Simulation summary

## Ge1 La4 Sb2 Se1(100) surface in P2/m, #10, top layer half a plane of SbSe, then 2 La
r²SCAN+rVV10 results
E_surf: 1.25 J/m2